First-principles data

palladium silicide (#189), H trapped at a vacancy of Pd, lowest in energy of the symmetry-distinct Pd sites
functional: PBEsol on rescaled r2SCAN geometries
remark: not checked against measurements
log10 of the vacancy-to-host-atom ratio at which half of the hydrogen is trapped at 100 °C: -4.4
log10 of the vacancy-to-host-atom ratio at which half of the hydrogen is trapped at 400 °C: -2.3
log10 of the vacancy-to-host-atom ratio at which half of the hydrogen is trapped at 800 °C: -1.2

a free-standing (-111) film of 5 cation layers cut from monoclinic (P21/c) ZrO2, with 3 H2O taken up on each face per 44 Å² cell
functional: r2SCAN+rVV10
remark: not checked against measurements
mean d(M–O_3c) at the surface: 2.13 Å
average Bader charge of 3-fold coordinated surface O: -1.32 e
mean d(M–O_4c) at the surface: 2.19 Å
average Bader charge of 4-fold coordinated surface O: -1.36 e
average bond length d$_{avg}$ between surface OH and its 1 coordinating cation: 2.21 Å
average Bader charge per surface OH with 1 cation neighbor: -0.71 e

Hf$_{4}$Al$_{3}$ (#191), at the r2SCAN equilibrium geometry
functional: LAK
Fermi velocity averaged over the Fermi surface: 5.64 ×10⁵ m/s

alpha-alumina, iridium on the aluminum site, spin-polarized, total moment 1 μB at charge state +1 and 0 μB at charge state 0
functional: HISS
remark: this method missed its lab check
trap level E$_{t}$ − E$_{v}$ (+1/0): 2.89 eV
trap depth E$_{c}$ − E$_{t}$ (+1/0): 6.56 eV

the intermediate in the aqueous cleavage of the Si-Si bond of Si(SiH3)2(OH)-SiH3 (a cluster model of silicon) by HF with H3O⁺, 3 further explicit waters, etchant at 1 mol/L, its parts already together, associative path; at this point: adduct
functional: ωB97M-V/SMD//B3LYP-D4
Si-Si Wiberg bond order (bond to the leaving group): 0.84
intrinsic atomic orbital (IAO) charge on the Si center: 0.68 e
intrinsic atomic orbital (IAO) charge of the departing silicon: 0.19 e
Wiberg bond order of the new Si–F bond: 0.32

bixbyite indium oxide (#206), scandium on the indium site, In site surrounded by 6 O atoms averaging 2.19 Å away, m$_{tot}$(q = +1) = 1 μB, m$_{tot}$(q = 0) = 0 μB
functional: HISS
remark: the host also self-traps holes; from an extrapolated curve; such barriers missed their lab check, and real ones can be far lower
classical barrier for hole capture at charge state 0 (configuration-coordinate diagram): 0.07 eV
Marcus hole-capture barrier, q = 0: 0.08 eV

diamond cubic silicon (#227), interstitial cadmium atom, N↑ − N↓ equivalent to 1 μB at q = +1 and 0 μB at q = 0, higher-lying local minimum at q = 0
functional: HISS
remark: one charge is never the lowest (negative U); such values missed their lab check
reorganization energy in charge state +1, from the optimized geometry of charge state 0: 0.01 eV
Huang–Rhys factor on the q = +1 potential energy surface, starting from the q = 0 structure: 0.23
effective vibrational energy ħΩ of the charge +1 state along the +1/0 configuration coordinate: 34 meV
reorganization energy in charge state 0, from the optimized geometry of charge state +1: 0.01 eV
Huang–Rhys factor on the q = 0 potential energy surface, starting from the q = +1 structure: 0.23
effective vibrational energy ħΩ of the charge 0 state along the +1/0 configuration coordinate: 33 meV

F$_{2}$ adsorbed on Ru(0001)-(2×2)-O with 0.25 ML O in hcp hollows, coverage 0.99 per nm², reacted: split into 2 × F (on Ru), 1 F-F bond opened
functional: vdW-DF2
minimum F-Ru distance between adsorbate F and surface Ru: 1.97 Å

solid Al3(OMe)3Cl6, molecular crystal, space group P21/c, Z = 4 in the primitive cell
functional: PBE0-D4//rev-vdW-DF2
remark: the same calculation in rev-vdW-DF2 missed its lab check on differences between like compounds; melting and decomposition are ignored; this method overstates metal-organics' vapor pressures, on average over tenfold
log10 of the 25 °C saturation vapor pressure in Pa: -2.2
log10 of the 75 °C saturation vapor pressure in Pa: 0.6
log10 of the 125 °C saturation vapor pressure in Pa: 2.7
log10 of the 175 °C saturation vapor pressure in Pa: 4.3
sublimation temperature at 1 Torr vapor pressure: 383 K

InGaZnO$_{4}$ quenched into the amorphous state at 3 K ps⁻¹, In atom (with a share of the trapped electrons; neighbours O at 2.17, 2.18, 2.32, 2.37 and 2.44 Å; nearest metal Zn at 2.65 Å; 1.87 Å from the defect) at an O vacancy (charge 0; the missing O was bonded to 2 In, 1 Ga and 1 Zn; nearest metals Zn at 1.5 Å, In at 1.9 Å, Ga at 2.1 Å, In at 3.0 Å and Ga at 3.6 Å)
functional: LAK on r2SCAN geometries
remark: such values missed their lab check, which had only other elements; a learned potential made the glass; includes a lasting rearrangement of the glass
quadrupole coupling constant C_Q of ¹¹⁵In: -249 MHz
asymmetry parameter of the nuclear quadrupole interaction: 0.60

H$_{2}$O on a C54 TiSi$_{2}$(131) surface terminated by both Si and Ti atoms (indexed with a < b < c)
functional: rev-vdW-DF2
remark: this method missed its lab check on binding energies
Gibbs free energy change on adsorption (harmonic) at 200 °C and 10 Pa: -0.03 eV
Gibbs free energy change on adsorption (harmonic) at 300 °C and 10 Pa: 0.18 eV
Gibbs free energy change on adsorption (harmonic) at 400 °C and 10 Pa: 0.39 eV

wz-AlN:B,Gd with 16.7% B and 16.7% Gd as percentages of all cation sites, cell and ions relaxed to zero stress, single Al$_{32}$B$_{8}$Gd$_{8}$N$_{48}$ SQS cell
functional: LDA
static dielectric constant in the c-plane, strain-clamped: 11.61
static dielectric constant along c at fixed strain: 14.02

gas-phase protolysis Pt(acac)2 + HCOOH → Pt(HCOO)(acac) + Hacac, Hacac: acetylacetone (enol), acac: acetylacetonate
functional: ωB97M-V//ωB97X-D3(BJ)
Eckart tunneling correction factor for the highest transition state at 100 °C: 1
Eckart tunneling correction factor for the highest transition state at 200 °C: 1
Eckart tunneling correction factor for the highest transition state at 300 °C: 1
Eckart tunneling correction factor for the highest transition state at 400 °C: 1

OH-terminated amorphous HfO$_{2}$ (6.7 OH nm⁻²), reaction O-H* + GeH4 → O-GeH3* + H2, 1.19 nm² supercell, gas pressure 10 Pa
functional: transition-state theory on r2SCAN+rVV10
remark: this method missed its lab check on sticking probabilities; one patch of a glass that a learned potential made
log10 of the site-normalized net reaction rate in s⁻¹ at 150 °C, with competing channels neglected: -13.0
log10 of the site-normalized net reaction rate in s⁻¹ at 250 °C, with competing channels neglected: -10.4
log10 of the site-normalized net reaction rate in s⁻¹ at 350 °C, with competing channels neglected: -8.6
log10 of the site-normalized net reaction rate in s⁻¹ at 450 °C, with competing channels neglected: -7.3

B20 rhodium germanide, at the r2SCAN equilibrium geometry
functional: r2SCAN + Boltzmann transport with a constant relaxation time
remark: this method missed its lab check on Hall coefficients for a constant mean free path; the mean Hall coefficient's sign depends on the scattering that is assumed
ordinary R$_{H}$ at 295 K (low-field limit, negative if electron-like): 13.8 ×10⁻¹⁰ m³/C

adsorbate-free GaN(10-10), reaction NH2N(CH3)2(g) → NH2* + N(CH3)2* (dissociative adsorption; NH2 goes to the N atom and N(CH3)2 to the Ga atom) at two top atoms that surface each other across a trough (bare Ga and bare N), cell cross-section 1.32 nm² parallel to the surface
functional: transition-state theory on rev-vdW-DF2//r2SCAN+rVV10
remark: r2SCAN+rVV10 missed its lab check on barriers
log10 of the reaction rate per free site in s⁻¹ from the gas at 1 Torr and 700 °C: -0.2
log10 of the reaction rate per free site in s⁻¹ from the gas at 1 Torr and 900 °C: 0.2
log10 of the reaction rate per free site in s⁻¹ from the gas at 1 Torr and 1100 °C: 0.5
log10(k/s⁻¹) from the adsorbed state at 700 °C: 2.9
log10(k/s⁻¹) from the adsorbed state at 900 °C: 5.0
log10(k/s⁻¹) from the adsorbed state at 1100 °C: 6.4

MoN (Pnma), Cu migration by the vacancy mechanism, on Mo's site, paired with a vacancy of Mo, axes b < c < a
functional: HSE06 on r2SCAN geometries
remark: not checked against measurements; the perfect host can distort, which makes this less sure; a structure wasn't relaxed in its final electronic state; a hybrid on so coarse a k-mesh is unreliable in a metal; activation energies built on it missed their lab check
energy barrier for migration parallel to [010]: 2.52 eV
maximum saddle-point energy of the dopant-moving jumps, with the lowest dopant–vacancy pair as zero: 2.52 eV

shorted parallel-plate capacitor made of (0001)-oriented WZ Zn$_{0.67}$Mg$_{0.33}$O and (111)-oriented, titanium-terminated TiN electrodes, 8 cation planes thick, ordered alloy with zigzag chains of the rarer cation, rock-salt TiN strained to fit the film, single domain, planes counted from the interface that the polarization points away from
functional: r2SCAN+rVV10
remark: not checked against measurements; the electrode is strained by up to 6.1%; an interface reacted
layer-projected DOS at the Fermi energy, cation layer 1: 0.059 per eV per cation
layer-projected DOS at the Fermi energy, cation layer 2: 0.033 per eV per cation
layer-projected DOS at the Fermi energy, cation layer 3: 0.0099 per eV per cation
layer-projected DOS at the Fermi energy, cation layer 4: 0.0024 per eV per cation
layer-projected DOS at the Fermi energy, cation layer 5: 0.00066 per eV per cation
layer-projected DOS at the Fermi energy, cation layer 6: 0.0038 per eV per cation

polar Pca2₁ ZrO$_{2}$ containing Er on 12.5% of cation sites together with compensating O-site vacancies on 3.12% of O sites, fully relaxed, one Zr$_{28}$Er$_{4}$O$_{62}$ special quasirandom structure (SQS), single-domain, x_1 along the long axis and x_3 along P, with P referenced to fluorite
functional: r2SCAN
remark: not checked against measurements; a more distorted form of the stress-free polar phase is lower
e33: -0.87 C/m2
e31: -0.69 C/m2
e32: -1.24 C/m2
e15: -0.03 C/m2
e24: 0.75 C/m2

gaseous FeH2, name: iron dihydride
functional: ωB97X-D3(BJ)
vibrational wavenumber in the harmonic approximation (mode 1 out of 4, lowest first): 182 cm^-1
vibrational wavenumber in the harmonic approximation (mode 2 out of 4, lowest first): 182 cm^-1
vibrational wavenumber in the harmonic approximation (mode 3 out of 4, lowest first): 1662 cm^-1
vibrational wavenumber in the harmonic approximation (mode 4 out of 4, lowest first): 1767 cm^-1

a 3-atom Sn cluster on α-cristobalite SiO2(101) with 4.9 single silanols per nm², lowest form found, unreacted with the surface
functional: PBEsol
remark: the same calculation in r2SCAN+rVV10 missed its lab check; may include a change of the surface itself
average adatom–adatom binding energy per atom of the cluster, isolated-adatom reference (positive = attractive): 1.42 eV
ΔE for detaching one adatom to infinite separation on the surface: 2.47 eV

rutile tin dioxide (#136), niobium on the tin site
functional: DD-RSH-CAM
remark: this method missed its lab check on levels
ZPL (h⁺ capture at q = 0): 3.99 eV
Franck-Condon shift d$_{FC}$ for capture of a hole by a center of charge 0: 0.91 eV
average phonon energy for hole capture in charge state 0: 82 meV
lower bound on the HR factor for hole capture at charge 0: 11.1
classical hole capture barrier from the configuration coordinate diagram (initial charge 0): 2.59 eV
emission maximum assuming radiative hole capture by a center of charge 0: 3.07 eV

Si:Hf$_{0.5}$Zr$_{0.5}$O$_{2}$ in the antipolar Pbca phase, 6.25 cation% Si, +2% biaxial strain relative to the polar phase's (111) plane, lowest-energy orientation for this phase, one Hf$_{15}$Zr$_{15}$Si$_{2}$O$_{64}$ SQS cell
functional: PBEsol
remark: not checked against measurements
min(a$_{pc}$, b$_{pc}$, c$_{pc}$): 5.057 Å
pseudocubic lattice parameter b$_{pc}$, with a$_{pc}$ ≤ b$_{pc}$ ≤ c$_{pc}$: 5.088 Å
max(a$_{pc}$, b$_{pc}$, c$_{pc}$): 5.251 Å

the reaction CH3NH* → CH2NH* + H* on Si-terminated NbSi2(10-12)
functional: RPBE//rev-vdW-DF2
E$_{a}$ from the adsorbed reactant: 1.47 eV

hydrogenated amorphous silicon carbon nitride (SiCN:H) with 39 at.% H (model composition Si$_{36}$N$_{22}$C$_{28}$H$_{54}$), reaction Si-H + HCl → Si-Cl + H2 of one molecule with one Si-H bond, one representative site: d(Si–H) = 1.5 Å, attacked Si neighbors 1 H + 1 N + 2 C, leaving H neighbors 1 Si
functional: r2SCAN+rVV10
remark: barely checked against measurements; the glass is a bond-switching model; probably about 0.2 eV too low, to judge by coupled cluster on molecules
energy of the transition state with respect to the separated reactants (free molecule and glass): 0.96 eV
barrier to reaction from the molecule's energetically most favourable state beside the bond: 1.41 eV

wurtzite aluminum nitride (#186), molybdenum on the aluminum site, minimum-energy configuration at every charge state
functional: HSE06
remark: the spin is unsure; not checked against measurements
CTL (+1/0) referenced to the valence band edge, cell volume changed hydrostatically by -1.5%: 3.741 eV
CTL (+1/0) referenced to the valence band edge, cell volume changed hydrostatically by +1.5%: 3.732 eV
(+1/0) charge transition level above the VBM at -2% biaxial strain in the (001) plane: 3.972 eV
(+1/0) charge transition level above the VBM at +2% biaxial strain in the (001) plane: 3.522 eV
thermodynamic transition level (+1/0) relative to the valence band maximum, uniaxial stress along [100] giving -1% strain, energetically preferred orientation: 3.764 eV
thermodynamic transition level (+1/0) relative to the valence band maximum, uniaxial stress along [100] giving +1% strain, energetically preferred orientation: 3.680 eV

a-Hf$_{2}$Si$_{2}$O$_{5}$N$_{2}$, reaction Si-O + H2O → Si-OH + H-O of one molecule with one Si-O bond, for cleavage of one typical 1.59 Å bond between the Si under attack (bound to 4 O) and the departing O (bound to 1 Si and 1 Hf, bond angle 129°)
functional: transition-state theory on r2SCAN+rVV10
remark: not checked against measurements; a learned potential made the glass; other bonds change too; the search is unsure in glasses with a metal; includes the molecule's move from another atom, where it may react more easily; the attacked bond doesn't fully break; no tunnelling or back reaction
base-10 logarithm of the unimolecular rate constant in s⁻¹ for reaction of the pre-reactive complex at 400 °C: 3.1
base-10 logarithm of the unimolecular rate constant in s⁻¹ for reaction of the pre-reactive complex at 900 °C: 7.5

iPrOH adsorbed on bare TiN(100), non-dissociative adsorption, θ = 0.86 nm⁻²
functional: r2SCAN+rVV10
E$_{def}$,surf: 0.06 eV
deformation energy of the adsorbate: 0.02 eV
interaction energy (E$_{int}$) of the distorted fragments, adsorbate and surface: -1.02 eV
non-local dispersion part of the adsorption energy: -0.31 eV

fluorinated β-Ga$_{2}$O$_{3}$(010), θ(F) = 11.6 nm⁻², ligand transfer F* + BCl3 → Cl* + BFCl2, which hands Cl to a top Ga atom (originally bonded to 3 F and 2 O; already with 2 Cl in place of as many F), simulation cell with a 1.37 nm² cross-section parallel to the surface
functional: HSE06-D3(BJ)//r2SCAN+rVV10
remark: not checked against measurements; the ligand ends on another atom; the surface is metastable, as it has a lower form
reaction energy ΔE = E(separated products) − E(separated reactants): -0.99 eV

diamond-cubic germanium, fluorine–vacancy defect pair (F$_\text{i}$–V$_\text{Ge}$), spin-polarized, total moment 2 μB at charge state -1 and 1 μB at charge state -2
functional: HSE06
remark: the spin is unsure; such energies were too low in their lab check
vertical emission energy for radiative electron capture at charge state -1: 0.10 eV
E$_{abs}$ for hole photoemission to the valence band from q = -1 (vertical): 0.69 eV

amorphous In-Ga-Zn-O (In:Ga:Zn = 4:1:1), In atom (bonded to 6 O; 3.90 Å from the defect) at an O vacancy holding one H (charge +1; as H on metal; the missing O was bonded to 2 In, 1 Ga and 1 Zn; nearest metals Ga at 2.0 Å, Zn at 2.2 Å, In at 2.4 Å, In at 2.6 Å and In at 2.8 Å)
functional: HSE06 on r2SCAN geometries
remark: such values missed their lab check, which had only other elements; a learned potential made the glass
quadrupole coupling constant C_Q of ¹¹⁵In: 196 MHz

interstitial N at the coincidence interface of tetragonal MoSi2(110) with Ti(0001), one solute per 0.71 nm² of interface, lattice-matched at 4:9 surface cells with a 0.1° twist, mismatch strain of 2.8% and 2.5% taken up by Ti
functional: PBEsol
remark: the same calculation in r2SCAN missed its lab check; an idealized interface, with no sites tried inside the Ti; the conductor would break within itself first
solute-induced change in the work of separation per solute atom in the Rice-Wang model, solute on the Ti side after fracture (negative = embrittling): -0.54 eV